Computed values

At the RPBE//rev-vdW-DF2 level, Ir(acac)3(ads) → Ir(CH3C(O)CC(CH3)O)(acac)2(ads) + H(ads) on O-precovered Ir(211) (5.5 O/nm²) (1.82 nm² cell, acac: acetylacetonate) (remark: the layer rearranges into a higher form than its reference, and a lower one may exist; the search may have missed a lower arrangement of the layer) shows an energy of the transition state less that on the clean surface, both relative to the gas of 1.21 eV.

At the rev-vdW-DF2 level, HCHO* → CH2* + O* on Mo(110) precovered with 2.9 (CH3)3CN/nm² (slab cell with a surface area of 1.75 nm²) (remark: this method missed its lab check on clean surfaces' barriers; the clean surface's cell may differ in width) shows an energy of the transition state less that on the clean surface, both relative to the gas of 0.26 eV.